Calculations on NaUF6 [R-3, rhombohedral] with r²SCAN+rVV10 yield a modulus of rigidity of 11 GPa and a Young's modulus (Y) of 27 GPa.
With DFT (r2SCAN), we obtain for GdRu3C [Pm-3m] a modulus of rigidity of 130 GPa and a Young's modulus (Y) of 327 GPa.
Calculations on La3Gd3AuBi2 [P-62m, hexagonal] with DFT (r2SCAN) yield a modulus of rigidity of 28 GPa and a Young's modulus (Y) of 72 GPa.
Calculations on YZn2 [Imma, orthorhombic] with DFT (PBE) yield a modulus of rigidity of 40 GPa and a Young's modulus (Y) of 99 GPa.
With DFT (r2SCAN), we obtain for BaMg2N2 [P-3m1, trigonal] a modulus of rigidity of 63 GPa and a Young's modulus (Y) of 154 GPa.
With DFT (PBE), we obtain for Cr5MnAs2 [P-4m2, tetragonal] (spin polarisation off) a modulus of rigidity of 112 GPa and a Young's modulus (Y) of 289 GPa.
Calculations on Sc2Zr2NS3 [R3m, rhombohedral] with DFT (r2SCAN) yield a modulus of rigidity of 98 GPa and a Young's modulus (Y) of 240 GPa.
With DFT (r2SCAN), we obtain for AgOsO3 [R-3c, rhombohedral] a modulus of rigidity of 81 GPa and a Young's modulus (Y) of 217 GPa.
With DFT (r2SCAN), we obtain for ZrHg [Pm-3m, cubic] (spin polarisation off) a modulus of rigidity of 42 GPa and a Young's modulus (Y) of 112 GPa.
With DFT (r2SCAN), we obtain for ZrBeB [P-6m2, hexagonal] (spin polarisation off) a modulus of rigidity of 117 GPa and a Young's modulus (Y) of 288 GPa.
Calculations on MgIr2Sn2 [P-3m1, trigonal] with DFT (r2SCAN) yield a modulus of rigidity of 59 GPa and a Young's modulus (Y) of 156 GPa.
With DFT (r2SCAN), we obtain for LaRe4Si2 [Cmmm, orthorhombic] a modulus of rigidity of 123 GPa and a Young's modulus (Y) of 299 GPa.